First-principles data

- 1T-SnS2: DFT-LDA calculated band gap 0.85 eV; vs lab value: band gap = 2.22 eV (CdI2 type, single crystal, 300 K, indirect, allowed transitions, optical absorption)
- Ru3Ag in #123: GGA-PBEsol lowest optical phonon at the zone centre (negative if imaginary) 112.7 cm⁻¹
- SnSi3 in #156, on the lattice of GeSi3: DFT-LDA density of states within about 0.2 eV of the Fermi level 0.091 states/eV per atom
- β-Li3Sb: GGA-PBEsol mean electron mass 0.36 m_e
- NaMgAs in #129: HSE06@PBE calculated smallest direct gap 1.765 eV
- ZnO in F-43m, at 3 GPa: GW (G0W0 from PBE) calculated smallest direct gap 1.873 eV; vs lab value: ZnO (zinc blende, F-43m) at ambient pressure: band gap = 3.27 eV
- AlBP2 in #115, -1.5% biaxial strain in the (110) plane: GGA-PBEsol (remark: without LO-TO splitting) top optical phonon 676 cm-1
- alpha-Ta: DFT-LDA density of states within about 0.2 eV of the Fermi level 1.283 states/eV per atom, mean Fermi velocity 6.302 10⁵ m/s